Relaxed structures from a DFT study of the aqueous equilibrium [CeF4(H2O)4] ⇌ [CeF4(OH)(H2O)2]⁻ + H2O + H⁺

They can include metastable forms and fragments. Learned potentials proposed many of the starting structures.

A dissolved species (1 Ce, 4 F, 3 H and 2 O atoms, charge -1, singlet), relaxed in B3LYP-D4 in a continuum of water:
10
pbc="F F F"
Ce 0.713 -0.124 -0.336
F 0.945 1.807 -1.29
F 2.215 -1.138 -1.516
F 0.276 -1.877 0.858
F 2.067 0.548 1.214
O -0.971 -0.532 -1.655
O -1.061 1.034 1.147
H -1.39 -1.406 -1.609
H -1.939 0.623 1.092
H -0.853 1.066 2.095

A dissolved species (1 Ce, 4 F, 1 H and 1 O atoms, charge -1, singlet), relaxed in B3LYP-D4 in a continuum of water:
7
pbc="F F F"
Ce -0.155 0.13 -0.343
F 1.37 -0.019 -1.854
F -1.711 0.318 1.132
F -0.28 2.251 -0.677
F -1.376 -1.264 -1.435
O 1.212 -0.654 1.126
H 0.94 -0.762 2.051

A dissolved species (1 Ce, 4 F, 3 H and 2 O atoms, charge -1, singlet), relaxed in B3LYP-D4 in a continuum of water:
10
pbc="F F F"
Ce 0.524 -0.528 0.223
F 1.322 1.026 1.503
F -0.347 -1.879 -1.227
F 2.156 -0.18 -1.163
F 1.499 -2.125 1.304
O -1.317 -0.516 1.384
O -0.612 1.39 -1.095
H -2.022 -1.139 1.146
H -1.206 1.939 -0.56
H 0.003 2.013 -1.515

A dissolved species (1 Ce, 4 F, 3 H and 2 O atoms, charge -1, singlet), relaxed in B3LYP-D4 in a continuum of water:
10
pbc="F F F"
Ce 0.766 0.115 0.164
F -0.191 0.174 2.102
F 2.726 -0.261 0.998
F 0.937 2.273 0.224
F 1.498 0.143 -1.876
O -1.551 0.599 -0.866
O 0.183 -1.965 -0.108
H -1.964 1.441 -0.612
H -0.185 -2.439 0.655
H -2.219 -0.08 -0.68

A dissolved species (1 Ce, 4 F, 3 H and 2 O atoms, charge -1, singlet), relaxed in B3LYP-D4 in a continuum of water:
10
pbc="F F F"
Ce 0.74 0.237 0.263
F 1.929 -1.399 -0.506
F 0.74 -0.723 2.202
F 0.595 1.043 -1.741
F 2.367 1.571 0.77
O -0.941 1.46 0.906
O -1.14 -1.391 -0.417
H -1.314 2.115 0.294
H -1.999 -0.968 -0.575
H -0.977 -1.945 -1.198

A dissolved species (1 Ce, 4 F, 3 H and 2 O atoms, charge -1, singlet), relaxed in B3LYP-D4 in a continuum of water:
10
pbc="F F F"
Ce -0.346 -0.338 -0.628
F -1.127 -1.971 -1.811
F 0.918 0.457 -2.199
F -1.554 -0.897 1.079
F -1.878 1.077 -1.209
O 1.394 -1.377 0.17
O 0.43 1.638 0.841
H 1.271 -2.001 0.903
H -0.258 2.02 1.411
H 1.151 1.392 1.443

A dissolved species (1 Ce, 4 F, 3 H and 2 O atoms, charge -1, singlet), relaxed in B3LYP-D4 in a continuum of water:
10
pbc="F F F"
Ce -0.411 -0.267 0.614
F 1.141 0.434 1.95
F -1.831 -0.993 -0.849
F -1.853 -0.481 2.21
F 0.426 -2.261 0.747
O 1.26 -0.169 -1.351
O -0.83 1.8 0.07
H -1.554 1.976 -0.553
H 1.617 0.712 -1.549
H 2.034 -0.752 -1.288

A dissolved species (1 Ce, 4 F, 5 H and 3 O atoms, charge -1, singlet), relaxed in B3LYP-D4 in a continuum of water:
13
pbc="F F F"
Ce -0.275 -0.194 0.135
F -1.333 0.091 -1.734
F 1.423 0.916 -0.696
F -2.111 0.217 1.243
F -0.925 -2.27 0.318
O 0.906 -0.326 1.967
O -0.565 2.402 0.502
O 1.31 -1.784 -1.222
H 0.884 -2.566 -1.607
H 0.501 -0.788 2.718
H -0.107 2.928 -0.172
H 1.772 -1.348 -1.955
H -1.481 2.721 0.504

A dissolved species (1 Ce, 4 F, 3 H and 2 O atoms, charge -1, singlet), relaxed in B3LYP-D4 in a continuum of water:
10
pbc="F F F"
Ce 0.159 -0.585 0.549
F 0.132 1.18 1.803
F 2.318 -0.455 0.451
F 0.219 -2.323 -0.74
F -0.058 -1.848 2.29
O 0.523 0.916 -1.5
O -1.928 -0.301 -0.002
H 1.294 1.506 -1.488
H -0.229 1.476 -1.751
H -2.429 0.433 0.389

A dissolved species (1 Ce, 4 F, 7 H and 4 O atoms, charge -1, singlet), relaxed in B3LYP-D4 in a continuum of water:
16
pbc="F F F"
Ce -0.311 0.581 0.373
F -2.06 0.933 -0.881
F -1.258 0.358 2.312
F -0.486 2.715 0.818
F 1.009 -1.105 0.792
O 1.621 1.393 2.016
O -0.313 -1.347 -1.93
O -1.851 -1.723 0.289
O 1.113 1.288 -1.141
H 1.442 0.605 -1.747
H 2.505 1.105 1.738
H 0.529 -1.798 -2.1
H -1.476 -1.959 -0.584
H 1.634 2.361 1.941
H -1.491 -2.383 0.902
H -0.606 -1.025 -2.797

A dissolved species with 12 outer waters (1 Ce, 4 F, 27 H and 14 O atoms, charge -1, singlet), relaxed in B3LYP-D4 in a continuum of water:
46
pbc="F F F"
Ce 1.938 -0.751 0.469
F 2.588 1.074 1.554
F 1.291 -2.398 -0.807
F 3.847 -0.835 -0.488
F 2.545 -2.147 2.024
O -0.072 -0.565 1.314
O 1.18 0.762 -1.372
H -0.629 -1.375 1.417
H 0.249 1.018 -1.152
H 1.679 1.616 -1.456
O -3.194 -0.181 -1.899
H -2.605 0.345 -1.305
H -3.171 -1.089 -1.526
O 0.668 -4.173 2.352
H -0.158 -3.747 2.042
H 1.349 -3.477 2.259
O -1.666 -2.819 1.529
H -2.375 -2.735 2.184
H -2.119 -2.871 0.647
O -1.187 3.213 1.468
H -1.808 3.889 1.777
H -1.099 2.555 2.208
O 1.548 3.583 1.113
H 1.87 2.695 1.378
H 0.571 3.539 1.219
O -1.34 1.141 -0.379
H -0.977 0.487 0.275
H -1.429 1.969 0.141
O 4.717 2.385 0.271
H 4.151 2.732 -0.445
H 4.082 1.876 0.813
O -0.672 1.233 3.241
H -0.448 0.527 2.575
H -1.425 0.881 3.739
O -2.776 -2.814 -0.954
H -2.008 -2.947 -1.578
H -3.411 -3.515 -1.162
O 2.491 3.145 -1.376
H 2.295 3.816 -2.047
H 2.072 3.462 -0.531
O -1.341 -0.584 -3.883
H -2.069 -0.387 -3.238
H -1.787 -0.733 -4.73
O -0.65 -2.946 -2.592
H 0.09 -2.732 -1.98
H -0.81 -2.121 -3.11

A dissolved species with 12 outer waters (1 Ce, 4 F, 27 H and 14 O atoms, charge -1, singlet), relaxed in B3LYP-D4 in a continuum of water:
46
pbc="F F F"
Ce 1.087 -1.632 0.151
F 1.823 -0.687 1.983
F 0.304 -2.275 -1.789
F 3.097 -1.522 -0.701
F 1.381 -3.651 0.804
O -0.941 -1.455 0.927
O 0.893 0.705 -0.818
H -1.605 -2.12 0.611
H -0.002 1.015 -0.524
H 1.556 1.386 -0.521
O 5.834 0.601 1.559
H 5.53 0.608 0.616
H 6.545 1.259 1.601
O -1.699 0.994 -0.07
H -2.109 0.882 -0.959
H -1.545 0.076 0.272
O -2.465 0.566 -2.692
H -3.097 1.074 -3.222
H -1.572 0.726 -3.093
O 2.779 2.436 -0.023
H 2.637 3.393 -0.075
H 2.967 2.222 0.933
O -2.32 -2.218 -2.506
H -2.488 -1.255 -2.608
H -1.359 -2.267 -2.305
O -2.957 -3.132 0.025
H -3.662 -2.61 0.471
H -2.888 -2.785 -0.896
O -2.571 -0.583 2.99
H -1.9 -0.88 2.33
H -2.681 0.377 2.806
O -4.707 -1.653 1.619
H -3.984 -1.235 2.154
H -5.146 -0.913 1.174
O 3.346 1.5 2.436
H 2.794 0.691 2.347
H 4.263 1.195 2.237
O 4.723 0.633 -0.955
H 4.094 1.364 -0.776
H 4.162 -0.173 -0.915
O 0.134 0.785 -3.497
H 0.404 1.63 -3.887
H 0.526 0.783 -2.593
O -2.863 2.085 2.136
H -2.515 1.787 1.258
H -3.801 2.274 1.985

A dissolved species with 12 outer waters (1 Ce, 4 F, 29 H and 15 O atoms, charge -1, singlet), relaxed in B3LYP-D4 in a continuum of water:
49
pbc="F F F"
Ce -0.921 -0.934 -1.992
F -2.251 -1.004 -3.682
F 0.145 0.587 -3.24
F -2.674 -1.118 -0.654
F -1.076 -3.085 -1.871
O 0.47 -0.606 -0.311
O -1.784 1.444 -1.294
O 1.217 -1.97 -2.986
H 1.438 -2.808 -2.503
H 0.377 -1.187 0.476
H -1.199 2.165 -1.616
H 1.929 -1.352 -2.711
H -1.861 1.586 -0.318
O 0.942 1.603 1.146
H 1.403 2.295 0.613
H 0.8 0.834 0.529
O -0.782 0.699 4.97
H -0.766 1.639 5.203
H 0.036 0.561 4.439
O 0.076 -1.937 2.185
H 0.631 -1.281 2.662
H -0.84 -1.556 2.184
O 0.761 -4.226 0.874
H 1.205 -4.794 1.521
H 0.545 -3.395 1.364
O -1.72 1.848 1.433
H -0.726 1.892 1.425
H -2.028 2.686 1.807
O 0.187 3.05 -2.425
H 0.291 2.168 -2.869
H 0.003 3.688 -3.13
O 1.955 -4.195 -1.581
H 2.913 -4.158 -1.439
H 1.559 -4.174 -0.674
O 2.885 -0.237 -1.507
H 2.076 -0.373 -0.95
H 3.59 -0.721 -1.052
O 1.432 0.188 3.376
H 1.408 0.794 2.59
H 2.345 0.193 3.7
O -2.406 -0.797 1.986
H -2.205 0.165 1.975
H -2.572 -0.989 1.034
O -4.274 1.627 -2.531
H -4.725 2.383 -2.128
H -3.403 1.586 -2.075
O 2.108 3.458 -0.513
H 1.447 3.39 -1.246
H 2.039 4.371 -0.195

A dissolved species with 12 outer waters (1 Ce, 4 F, 29 H and 15 O atoms, charge -1, singlet), relaxed in B3LYP-D4 in a continuum of water:
49
pbc="F F F"
Ce -1.381 -1.102 0.547
F -2.545 -0.261 -1.086
F 0.523 -0.06 0
F -2.935 -0.908 2.094
F -2.454 -2.979 0.187
O -0.087 -2.007 2.046
O -1.512 1.346 1.276
O -0.128 -2.378 -1.35
H -0.726 -3.051 -1.749
H -0.488 -2.655 2.647
H -1.117 2.061 0.707
H 0.106 -1.783 -2.108
H -2.418 1.631 1.535
O -2.479 -1.321 -3.596
H -2.625 -0.899 -2.722
H -1.527 -1.147 -3.756
O 1.866 -0.511 3.249
H 2.37 -0.117 2.509
H 1.197 -1.095 2.811
O 2.849 0.923 0.892
H 2.562 1.791 1.259
H 2.013 0.531 0.552
O 1.682 3.254 1.87
H 1.154 2.785 2.571
H 2.112 4.004 2.307
O 0.295 -0.764 -3.534
H 1.006 -1.004 -4.148
H 0.536 0.125 -3.169
O -4.122 1.48 2.169
H -3.858 0.537 2.27
H -4.213 1.817 3.073
O -0.26 3.289 -0.138
H 0.129 2.822 -0.908
H 0.482 3.391 0.5
O -2.266 -3.857 -2.388
H -2.44 -3.03 -2.896
H -2.559 -3.646 -1.477
O 0.178 1.688 3.493
H 0.764 0.892 3.497
H -0.473 1.506 2.779
O 0.829 1.522 -2.113
H 1.799 1.699 -2.082
H 0.687 0.924 -1.341
O 2.243 -3.337 -0.246
H 2.722 -3.761 -0.973
H 1.404 -3.024 -0.652
O 3.545 1.892 -1.619
H 4.131 1.27 -2.076
H 3.428 1.514 -0.713

A dissolved species with 12 outer waters (1 Ce, 4 F, 31 H and 16 O atoms, charge -1, singlet), relaxed in B3LYP-D4 in a continuum of water:
52
pbc="F F F"
Ce -0.316 0.126 1.153
F -1.557 0.031 2.993
F -0.51 -2.041 1.388
F 1.149 0.428 2.759
F -1.282 2.034 1.082
O -0.293 0.017 -1.137
O -2.72 -0.461 0.397
O 1.424 2.007 0.25
O 2.026 -1.074 0.344
H -0.683 -0.807 -1.468
H -2.699 -1.065 -0.378
H -3.198 0.332 0.051
H 0.899 2.754 -0.134
H 1.83 1.588 -0.543
H 2.44 -0.512 -0.332
H 2.743 -1.252 1.007
O -0.948 -3.788 -0.589
H -0.072 -3.669 -1.026
H -0.859 -3.216 0.207
O 1.615 -3.17 -1.461
H 1.657 -2.717 -2.317
H 1.769 -2.456 -0.797
O 3.693 0.932 3.324
H 3.857 1.667 2.689
H 2.727 0.768 3.217
O -5.182 -0.806 -2.043
H -4.403 -1.397 -1.964
H -5.44 -0.857 -2.975
O -1.62 2.05 -2.202
H -1.573 1.973 -3.167
H -1.123 1.253 -1.841
O -0.006 3.967 -1.061
H -0.607 3.351 -1.548
H 0.552 4.368 -1.745
O 4.034 -1.497 2.137
H 4.057 -0.607 2.574
H 4.891 -1.589 1.695
O 3.718 2.992 1.447
H 4.397 2.952 0.758
H 2.89 2.679 1.005
O 2.132 0.533 -1.998
H 1.166 0.309 -1.85
H 2.177 1.068 -2.804
O -2.728 -2.201 -1.838
H -2.092 -2.858 -1.439
H -2.308 -1.91 -2.663
O -4.066 1.528 -0.969
H -4.507 0.801 -1.464
H -3.267 1.758 -1.496
O -0.907 -1.456 5.105
H -1.709 -1.943 5.345
H -1.167 -0.916 4.321

A dissolved species with 12 outer waters (1 Ce, 4 F, 31 H and 16 O atoms, charge -1, singlet), relaxed in B3LYP-D4 in a continuum of water:
52
pbc="F F F"
Ce -0.441 0.161 1.472
F -0.874 0.102 3.602
F -0.2 -1.989 1.224
F 1.635 -0.062 2.125
F -1.709 2.019 1.58
O -0.874 0.089 -0.706
O -2.799 -0.859 1.551
O 0.937 2.105 0.506
O 1.411 -0.897 -1.815
H -1.047 0.953 -1.116
H -3.002 -1.218 0.661
H -3.475 -0.162 1.73
H 0.345 2.641 -0.072
H 1.695 1.809 -0.064
H 0.58 -0.531 -1.421
H 2.095 -0.229 -1.602
O -2.789 -1.747 -1.167
H -2.291 -2.572 -0.954
H -2.096 -1.038 -1.08
O -1.025 -3.83 -0.576
H -0.645 -3.227 0.101
H -0.486 -3.672 -1.384
O -4.26 1.393 2.149
H -3.39 1.809 1.952
H -4.856 1.716 1.456
O 3.026 1.255 -1.016
H 3.256 1.875 -1.725
H 3.831 1.207 -0.432
O -1.198 3.355 -0.702
H -1.589 3.019 0.135
H -1.27 4.32 -0.652
O 0.309 -3.142 -2.971
H -0.516 -2.766 -3.363
H 0.807 -2.362 -2.634
O 2.105 3.778 2.378
H 1.648 3.245 1.684
H 2.557 4.485 1.893
O 1.757 -4.475 -4.9
H 1.244 -3.972 -4.22
H 2.07 -3.798 -5.518
O 5.107 1.099 0.707
H 4.641 1.294 1.565
H 5.756 1.811 0.601
O -2.142 -2.171 -3.855
H -2.101 -1.318 -4.313
H -2.49 -1.961 -2.956
O 3.639 1.513 2.955
H 2.919 0.886 2.715
H 3.213 2.393 2.834
O -3.07 -0.771 4.942
H -3.665 -1.103 4.254
H -2.281 -0.459 4.446
